HISS run on Sc-Rh-Al compound Sc3Rh2Al in P4/mmm (remark: doubtful) finished: density of states within about 0.2 eV of the Fermi level = 0.255 states/eV per atom
HSE06 run on LaTlSeTe in R3m, (11-20) surface, 8.9 Å film finished: theoretical band gap = 2.24 eV
r2SCAN run on Ti-Rh-Fe-Co compound Ti3Rh6FeCo2 in C2/m (remark: not the ground state; doubtful: it relaxed to a cell whose proportions differ from the given one's by over 8%) finished: magnetic moment = 0.73 μB/atom
PBEsol run on magnesium cadmium zinc oxide MgCdZn6O8 in Pm, neutral vacancy on the zinc sublattice (site 1 of 6), cell size N_atoms = 32 (remark: doubtful: the moment doesn't fit the electron count, so bands are partly filled on this k-mesh) finished: net spin moment of the cell = 1.737 μB, largest spin moment on one atom = 0.325 μB